Calculated properties

With PBE0-D3(BJ)/SMD//B3LYP-D4, we obtain for OH⁻-mediated Si–N bond scission in the SiCN model cluster Si(CH2SiH3)(OH)2-NHSiH3 in water (3 added explicit waters, c(etchant) = 1 mol/L, associative path instead of the lowest path located) (remark: this method missed its lab check; ωB97M-V's Si-N barriers are far below those from measured etch rates) a ΔG‡(25 °C, largest rise from reactants or any earlier minimum) of 77.4 kJ mol⁻¹.